Within optB88-vdW//rev-vdW-DF2, the reaction Cu(P(CH3)3)Cp(g) + 25/2 O3(g) → Cu(s) + P(CH3)3(g) + 5 CO2(g) + 25/2 O2(g) + 5/2 H2O(g) (remark: this method missed its lab check, putting depositions too far uphill) is found to have an electronic reaction energy of -43.86 eV, a reaction free energy with each gas at 1 bar (200 °C) of -48.69 eV, a reaction free energy with each gas at 1 bar (300 °C) of -49.75 eV and a reaction free energy with each gas at 1 bar (400 °C) of -50.77 eV.